At the r²SCAN level, monoclinic WFe₂Ni₂ (space group C2/m, no. 12) shows a volume per atom of 12.0 Å3/atom. According to r²SCAN, orthorhombic YZr₂In (space group Cmcm, no. 63) has an incompressibility of 70 GPa.